transition structure of aqueous Zn-S bond scission by water in the Zn(OH)(H2O)2-SH cluster representing ZnS, 3 further explicit waters, in pure water, hydrolysis; at this point: Zn-O forms and Zn-S breaks by B3LYP-D4/C-PCM => Zn–S(leaving group) distance 3.068 Å, imag. freq. (abs. value) 96 1/cm, interatomic distance r(Zn-O) for the developing bond 2.070 Å, angle θ between the incipient bond and the bond to the leaving group (LG) 70 °
intermediate of the Zn(OH)(H2O)2-SH + H3PO4 reaction (ZnS cluster model, Zn–S cleavage, in water), 3 further explicit waters, etchant at 1 mol/L, a path on which the metal first binds the new group; at this point: with the bond whole and a new group other than water on the metal by B3LYP-D4/C-PCM => Zn–S(leaving group) distance 2.284 Å